Computed values

With PET-MAD-S 1.6 (machine-learned potential), we obtain for SnGe2Te3 in Cm a heat of formation of -0.11 eV/atom.

Calculations on Si6Ge3CSn2 in Cm with r²SCAN yield a heat of formation of 0.27 eV/atom.

With PBEsol, we obtain for substitutional phosphorus on the silicon site (site 3 of 9) in GeSi9C2 in Pm (substitution level 1/18) a lattice constant a of 6.209 angstrom, a unit-cell parameter b of 3.660 angstrom, a lattice constant c of 8.723 angstrom, a mean dopant–neighbour distance over the 2 closest atoms of 2.092 angstrom and a volumetric strain based on volume per atom of 1.422 %.

Calculations on Pd2Cu3 in R-3m with PET-OMat-S (machine-learned potential) yield a lowest zone-center optical phonon frequency (negative if imaginary) of 59.84 1/cm.

Calculations on La4PN3 in Pm-3m with PBE yield a heat of formation of -1.16 eV/atom.

Calculations on CdO in F-43m with PBEsol yield a lattice constant a of 5.048 angstrom, a crystallographic density Dx of 6.631 g/cm³, a nearest-neighbor distance averaged over all atoms of 2.186 angstrom and a minimum distance between any two atoms of 2.186 angstrom. Measurements on CdO (monteponite, Fm-3m) find a density of 8.2386 g/cm³ (X-ray).

With PBE, we obtain for a neutral Sc-on-Y antisite in YSc2GaN4 in R3m (32-atom cell) an average displacement of first-nearest-neighbor atoms away from the defect site of -0.073 angstrom and a largest displacement magnitude among host-lattice atoms of 0.091 angstrom.

Calculations on a neutral hydrogen interstitial in InN in I4/mmm (-0.75% biaxial strain in the (001) plane, 32-atom supercell) with PBE yield a largest displacement magnitude among host-lattice atoms of 0.251 angstrom.